Calculated properties

HSE06 predicts that Pd2CuSn (space group Fm-3m) (at 4 GPa) (remark: doubtful: it includes the strain energy of another functional's geometry) has a H − H(P4/mmm) of -46.78 meV per atom.